Simulation summary

crystal & symmetry & system & functional & remark & substitution energy [eV] \\
\hline
Mg3NiO4 & Pm-3m & Bi substituting for Ni, 1 in 8 & r2SCAN & - & 5.0 \\
Ti$_{3}$WGe$_{4}$Si$_{4}$ & P2, #3 & Ta on the Ti site (next to 6 Ge, 4 Si, 2 Ti and 2 W), 1 in 6 & r2SCAN & - & 0.7 \\
Fe$_{2}$Co$_{3}$Pt$_{3}$ & Pmmm, #47 & Al on the Fe site, 1 in 8 & r2SCAN & - & -1.2 \\
scheelite LuVO$_{4}$ & - & Y on the Lu site, 1 in 4 & PBEsol & - & -0.3 \\
InGa6As7 & Cm & Te substituting for As (site 5 of 7), 1 in 21 & r2SCAN & doubtful & 0.9 \\
infinite-layer SrCuO2 & P4/mmm & Ce substituting for Sr, 1 in 8 & HSE06 & doubtful: it includes the strain energy of another functional's geometry & -4.1 \\
Y2PtAl6Ge4 & R-3m & Zn substituting for Ge (7-fold site), 1 in 16 & r2SCAN & - & 0.9 \\
Sc$_{2}$InN$_{3}$ & P2/m, #10 & Ga on the In site, 1 in 4 & HSE06 & doubtful: it includes the strain energy of another functional's geometry & -0.5 \\
stannite Cu2CdGeSe4 & I-42m & Ta substituting for Cd, 1 in 4 & LDA & doubtful: it includes the strain energy of another functional's geometry & 1.3 \\
NaTePO$_{5}$ & P-1, #2 & S on the O site (site 5 of 5), 1 in 20 & r2SCAN & - & 3.6 \\
D019 WCo$_{3}$ & - & As on the W site, 1 in 6 & BEEF-vdW & doubtful: it includes the strain energy of another functional's geometry & 0.8 \\
Bi$_{4}$Ta$_{2}$O$_{11}$ & P-1, #2 & Zn on the Bi site (site 3 of 4), 1 in 8 & HSE06 & - & 1.2 \\
HfCoGe$_{2}$ & P4/nmm, #129 & Ti on the Hf site, 1 in 8 & r2SCAN+SOC & - & 0.4 \\
alpha-NbPd$_{3}$ & - & Al on the Pd site (site 2 of 2), 1 in 27 & PET-MAD-S 1.6 (machine-learned potential) & - & 0.0 \\
CoNiAgCu & Pmm2, #25 & Pd on the Ag site, 1 in 8 & r2SCAN & - & -0.9 \\
Cd$_{5}$S$_{3}$Se$_{2}$ & C2, #5 & Cu on the Cd site (site 1 of 3), 1 in 15 & r2SCAN & - & 1.8 \\